First-principles data

compound; space group; case; method; D(E) averaged from about 0.4 eV below to about 0.4 eV above EF [states/eV per atom]
niobium germanide Nb5Ge3; P63/mcm; point defect Ge_i^{0}, 32 atoms per supercell; AM05; 0.614
Pd2AsTe; P21/c; point defect Sb_As, on 1 of 8 sublattice sites; r2SCAN+SOC; 0.448